At the RPBE level, a (101) slab of TiCoSi (Pnma, #62) (remark: on (101), next to Co and Ti) shows a RPBE dissociative adsorption energy of NH3 (adjacent fragments) of -1.93 eV.